## β-RbCrCl3 (100) surface in C2/m, No. 12, 18.0 Å thick film
HISS results
remark: not the ground state
maximum spin magnetic moment on a single atom: 3.633 μB

## TiVO4 in P-1, No. 2, S substitutional on O (S_O) (site 3 of 4), substitution level 1/24
r²SCAN+rVV10 results
net magnetic moment of the simulation cell (spin only): 6 μB
maximum spin magnetic moment on a single atom: 0.783 μB